Simulation summary

Within r²SCAN, Sc2ZnAl3 (space group R-3m) is found to have a N(E) within ~0.2 eV of EF of 0.657 states/eV per atom. Within HSE06, Sc3C2 (space group R-3m) is found to have a N(E) within ~0.2 eV of EF of 0.196 states/eV per atom.